Simulation summary

- monoclinic hafnium oxide (#14), pair made of a Nb dopant on a Hf site and a missing O atom, charge -3, spin 1, on the O site with 3 Hf at a mean 2.08 Å, about C1 symmetry, nucleus: Nb with 4 O at 2.10 to 2.24 Å and 1 Hf at 2.78 Å, part of the defect and with the most spin: HSE06 (remark: transition-metal guests' couplings missed their lab check; the ground state is unsure; much of the isotropic part may be the PAW potential's error; the PAW potential put a test molecule's isotropic part far off; the orbital term is left out, and may be large) A_iso(⁹³Nb) -46.7 MHz